Calculated properties

Calculations on a single Rh atom adsorbed at a close-packed step of Pt(100) with transition-state theory on r2SCAN+rVV10 (remark: this method missed its lab check on barriers; functionals disagree on its spin; the prefactor is assumed, and may be tenfold off) yield an interlayer mass-transport rate per path, exchange mechanism, downward, at 25 °C of 0.044 s⁻¹, an interlayer mass-transport rate per path, exchange mechanism, downward, at 100 °C of 27 s⁻¹, an interlayer mass-transport rate per path, exchange mechanism, downward, at 250 °C of 40000 s⁻¹ and an interlayer mass-transport rate per path, exchange mechanism, downward, at 400 °C of 2.3e+06 s⁻¹.
Calculations on the Pt monomer at an A step (square microfacet) on Cu(111) with transition-state theory on r2SCAN+rVV10 (remark: this method missed its lab check on barriers; the adatom is metastable, as it's lower once it enters or rearranges the surface; the prefactor is assumed, and may be tenfold off) yield an interlayer mass-transport rate per path, exchange mechanism, downward, at 25 °C of 2.3e+10 s⁻¹ and an interlayer mass-transport rate per path, exchange mechanism, downward, at 100 °C of 5.2e+10 s⁻¹.
Calculations on a single Ag adatom at an A step (with a square microfacet) of Au(111) with transition-state theory on PBEsol with r2SCAN+rVV10's prefactor (remark: the same calculation in r2SCAN+rVV10 missed its lab check on barriers; the prefactor is assumed, and may be tenfold off) yield an interlayer mass-transport rate per path, exchange mechanism, downward, at 25 °C of 1.3e+06 s⁻¹, an interlayer mass-transport rate per path, exchange mechanism, downward, at 100 °C of 2.1e+07 s⁻¹, an interlayer mass-transport rate per path, exchange mechanism, downward, at 250 °C of 4.8e+08 s⁻¹ and an interlayer mass-transport rate per path, exchange mechanism, downward, at 400 °C of 2.8e+09 s⁻¹.
Calculations on Ni/Al(111) (single adatom, B step, triangular microfacet) with transition-state theory on PBEsol with r2SCAN+rVV10's prefactor (remark: the same calculation in r2SCAN+rVV10 missed its lab check on barriers; the adatom is metastable, as it's lower once it enters or rearranges the surface; the prefactor is assumed, and may be tenfold off; only a scale, as the barrier is under 3 kT) yield an interlayer mass-transport rate per path, exchange mechanism, downward, at 25 °C of 2.7e+12 s⁻¹, an interlayer mass-transport rate per path, exchange mechanism, downward, at 100 °C of 2.8e+12 s⁻¹, an interlayer mass-transport rate per path, exchange mechanism, downward, at 250 °C of 3e+12 s⁻¹ and an interlayer mass-transport rate per path, exchange mechanism, downward, at 400 °C of 3.1e+12 s⁻¹.
Calculations on a single Nb atom adsorbed at a close-packed step of Rh(100) with transition-state theory on r2SCAN+rVV10 with PBEsol's prefactor (remark: this method missed its lab check on barriers; the program warned about an electronic state; the slab's magnetism may be an artefact; the prefactor is assumed, and may be tenfold off) yield an interlayer mass-transport rate per path, exchange mechanism, downward, at 25 °C of 7.1 s⁻¹, an interlayer mass-transport rate per path, exchange mechanism, downward, at 100 °C of 1500 s⁻¹, an interlayer mass-transport rate per path, exchange mechanism, downward, at 250 °C of 650000 s⁻¹ and an interlayer mass-transport rate per path, exchange mechanism, downward, at 400 °C of 1.9e+07 s⁻¹.
Calculations on the Pd monomer at an A step (square microfacet) on Ru(0001) with transition-state theory on PBEsol (remark: the same calculation in r2SCAN+rVV10 missed its lab check on barriers; the prefactor is assumed, and may be tenfold off) yield an interlayer mass-transport rate per path, exchange mechanism, downward, at 25 °C of 5.6e-06 s⁻¹, an interlayer mass-transport rate per path, exchange mechanism, downward, at 100 °C of 0.019 s⁻¹, an interlayer mass-transport rate per path, exchange mechanism, downward, at 250 °C of 200 s⁻¹ and an interlayer mass-transport rate per path, exchange mechanism, downward, at 400 °C of 34000 s⁻¹.
With transition-state theory on r2SCAN+rVV10, we obtain for the Sn monomer at an A step (square microfacet) on Zn(0001) (remark: this method missed its lab check on barriers; the prefactor is assumed, and may be tenfold off; only a scale, as the barrier is under 3 kT) an interlayer mass-transport rate per path, exchange mechanism, downward, at 25 °C of 5.8e+11 s⁻¹, an interlayer mass-transport rate per path, exchange mechanism, downward, at 100 °C of 7.5e+11 s⁻¹, an interlayer mass-transport rate per path, exchange mechanism, downward, at 250 °C of 1e+12 s⁻¹ and an interlayer mass-transport rate per path, exchange mechanism, downward, at 400 °C of 1.2e+12 s⁻¹.
Calculations on the Al monomer at an A step (square microfacet) on Ni(111) with transition-state theory on RPBE (remark: the same calculation in r2SCAN+rVV10 missed its lab check on barriers; the prefactor is assumed, and may be tenfold off) yield an interlayer mass-transport rate per path, exchange mechanism, downward, at 25 °C of 1e+07 s⁻¹, an interlayer mass-transport rate per path, exchange mechanism, downward, at 100 °C of 1.3e+08 s⁻¹, an interlayer mass-transport rate per path, exchange mechanism, downward, at 250 °C of 2.3e+09 s⁻¹ and an interlayer mass-transport rate per path, exchange mechanism, downward, at 400 °C of 1.1e+10 s⁻¹.